Calculated properties

According to HISS, F on O's site in alpha-quartz SiO2 [P3221] (net spin 0 μB at charge +1 and 1 μB at charge 0) (remark: one charge is never the lowest (negative U); one vibration describes it poorly; from an extrapolated curve; such barriers missed their lab check, and real ones can be far lower) has a classical capture barrier from the configuration-coordinate curves (electron capture at charge +1) of 0.33 eV, a Marcus capture barrier (electron capture at charge +1) of 0.08 eV and a Marcus capture barrier (hole capture at charge 0) of 0.40 eV.
According to DFT-HSE06, N on O's site in InGaZnO4 [P2/m] (with its cations ordered, on the O site with 2 Ga + 2 Zn neighbours at a mean 1.99 Å, net spin 2 μB at charge +3 and 1 μB at charge +2) (remark: one charge is never the lowest (negative U); the spin is unsure; an unsure charge correction; from an extrapolated curve; such barriers missed their lab check, and real ones can be far lower) has a classical capture barrier from the configuration-coordinate curves (electron capture at charge +3) of 0.02 eV.
According to HISS, interstitial O in wurtzite GaN [P63mc] (net spin 1 μB at charge -1 and 0 μB at charge -2, in a metastable form at charge -1) (remark: one charge is never the lowest (negative U); such barriers missed their lab check, and real ones can be far lower) has a classical capture barrier from the configuration-coordinate curves (electron capture at charge -1) of 0.04 eV, a Marcus capture barrier (electron capture at charge -1) of 0.13 eV and a Marcus capture barrier (hole capture at charge -2) of 0.20 eV.
At the HISS level, B on Si's site next to interstitial H in β-Si3N4 [P63/m] (net spin 1 μB at charge -1 and 0 μB at charge -2, in a metastable form at charge -2) (remark: one charge is never the lowest (negative U); it has rearranged away from the named sites; the pair isn't bound at some charges; one vibration describes it poorly; from an extrapolated curve; such barriers missed their lab check, and real ones can be far lower) shows a classical capture barrier from the configuration-coordinate curves (hole capture at charge -2) of 0.98 eV.
At the DD-r²SCAN level, a vacancy of O next to interstitial H in β-Ga2O3 [C2/m] (on the O site with 3 Ga neighbours at a mean 1.91 Å, net spin 0 μB at charge +3 and 1 μB at charge +2, in a metastable form at charge +3) (remark: it has rearranged away from the named sites; one charge is never the lowest (negative U); the pair isn't bound at some charges; one vibration describes it poorly; from an extrapolated curve; such barriers missed their lab check, and real ones can be far lower) shows a classical capture barrier from the configuration-coordinate curves (electron capture at charge +3) of 0.15 eV and a Marcus capture barrier (electron capture at charge +3) of 0.05 eV.
According to DFT-HSE06, a Hf vacancy in baddeleyite-type hafnium(IV) oxide (net magnetization 1 μB (q = -1), 0 μB (q = -2), metastable geometry for q = -1) (remark: one charge is never the lowest (negative U); such barriers missed their lab check, and real ones can be far lower) has a classical capture barrier from the configuration-coordinate curves (electron capture at charge -1) of 1.00 eV and a Marcus capture barrier (electron capture at charge -1) of 0.71 eV.
According to HISS, an Al vacancy in corundum (aluminum(III) oxide) (net magnetization 2 μB (q = +1), 3 μB (q = 0), metastable geometry for q = 0) (remark: a lower electronic state was found; the carrier changes its orbital on the way; one vibration describes it poorly; from an extrapolated curve; such barriers missed their lab check, and real ones can be far lower) has a classical capture barrier from the configuration-coordinate curves (electron capture at charge +1) of 0.41 eV and a classical capture barrier from the configuration-coordinate curves (hole capture at charge 0) of 1.41 eV.
At the DFT-HSE06 level, a Ni-on-Si substitution in zinc blende Si0.5Ge0.5 (atomically ordered alloy, net magnetization 1 μB/cell (q = -1), 2 μB/cell (q = -2)) (remark: the spin is unsure; from an extrapolated curve; such barriers missed their lab check, and real ones can be far lower) shows a classical capture barrier from the configuration-coordinate curves (hole capture at charge -2) of 0.68 eV.
According to DD-r²SCAN, the Ag interstitial in 4H-carborundum (net magnetization 1 μB (q = +2), 0 μB (q = +1), metastable geometry for q = +1) (remark: from an extrapolated curve; such barriers missed their lab check, and real ones can be far lower) has a classical capture barrier from the configuration-coordinate curves (hole capture at charge +1) of 0.17 eV.
At the HISS level, an Ir-on-In substitution in indium monophosphide (total magnetic moment 2 μB for q = 0 and 3 μB for q = -1) (remark: the spin is unsure; from an extrapolated curve; such barriers missed their lab check, and real ones can be far lower) shows a classical capture barrier from the configuration-coordinate curves (hole capture at charge -1) of 1.05 eV.
At the DFT-r2SCAN level, Pd on Si's site next to interstitial H in diamond cubic Si [Fd-3m] (net spin 1 μB at charge 0 and 0 μB at charge -1) (remark: the spin is unsure; one vibration describes it poorly; such barriers missed their lab check, and real ones can be far lower) shows a classical capture barrier from the configuration-coordinate curves (electron capture at charge 0) of 0.00 eV and a Marcus capture barrier (electron capture at charge 0) of 0.00 eV.
According to DD-r²SCAN, Os on Zr's site in monoclinic ZrO2 [P21/c] (net spin 1 μB at charge -3 and 0 μB at charge -4, in a metastable form at charge -4) (remark: one charge is never the lowest (negative U); it has rearranged away from the named sites; such barriers missed their lab check, and real ones can be far lower) has a classical capture barrier from the configuration-coordinate curves (electron capture at charge -3) of 0.06 eV and a Marcus capture barrier (electron capture at charge -3) of 0.06 eV.
At the DD-r²SCAN level, the C interstitial in germanium (total magnetic moment 0 μB for q = 0 and 1 μB for q = -1) (remark: the spin is unsure; a lower electronic state was found; the carrier changes its orbital on the way; one vibration describes it poorly; from an extrapolated curve; such barriers missed their lab check, and real ones can be far lower) shows a classical capture barrier from the configuration-coordinate curves (electron capture at charge 0) of 0.26 eV.
At the HISS level, a vacancy of La in hexagonal La2O3 [P-3m1] (net spin 1 μB at charge 0 and 0 μB at charge -1, in a metastable form at charge -1) (remark: the same atoms are lower as another defect; such barriers missed their lab check, and real ones can be far lower) shows a classical capture barrier from the configuration-coordinate curves (electron capture at charge 0) of 1.19 eV and a Marcus capture barrier (electron capture at charge 0) of 1.17 eV.
At the DD-r²SCAN level, P on Ga's site in zinc-blende GaAs [F-43m] (net spin 0 μB at charge +2 and 1 μB at charge +1) (remark: from an extrapolated curve; such barriers missed their lab check, and real ones can be far lower) shows a classical capture barrier from the configuration-coordinate curves (electron capture at charge +2) of 0.43 eV.
According to DD-r²SCAN, an O-on-P substitution in gallium monophosphide (total magnetic moment 0 μB for q = +1 and 1 μB for q = 0) (remark: this level is far from its measurements; such barriers missed their lab check, and real ones can be far lower) has a classical capture barrier from the configuration-coordinate curves (hole capture at charge 0) of 0.57 eV and a Marcus capture barrier (hole capture at charge 0) of 0.59 eV.